{"formula": "InGaZnO4 in a low-density amorphous state at 4.75 g/cm³", "case": "O atom (bonded to 3 In and 1 Zn; 3.13 Å from the defect) at an O vacancy (charge +2; the missing O was bonded to 2 In and 2 Zn; nearest metals Zn at 1.9 Å, Zn at 2.3 Å, In at 2.3 Å, In at 3.0 Å and Zn at 3.3 Å)", "xc": "LAK on r2SCAN geometries", "remark": "such values missed their lab check; a learned potential made the glass; the structure isn't a minimum in HSE06; includes a lasting rearrangement of the glass", "oxygen-17 quadrupolar coupling C_Q [MHz]": -3.20}